First-principles data

According to r2SCAN+rVV10, technetium tetrachloride (TcCl$_4$) (P2/c) has a density of 3.27 g/cm³ and a cohesive energy of 3.42 eV/atom. As measured, TcCl4 (Pbca) has a density of 3.3 g/cm³.

According to r2SCAN+rVV10, Rb₃AuTe (P6₃/m) has a density of 4.72 g/cm³, a cohesive energy of 2.58 eV/atom and a states at Fermi level of 0.215 per eV per atom.

According to r²SCAN, LaPtGe (P$\bar{6}$2m) has a density of 10.11 g/cm³, an energy above competing phases of 29 meV/atom, a cohesive energy of 5.67 eV/atom and a states at Fermi level of 0.37 per eV per atom.

At the r²SCAN level, BaIn2Se4 (I422) shows a density of 5.08 g/cm³, an energy above competing phases of 30 meV/atom and a cohesive energy of 3.66 eV/atom.